Simulation summary

Q: What does PBEsol give for GeTa3C3Sn [Amm2, no. 38]?
A: The volume is 16.6 Å³ per atom.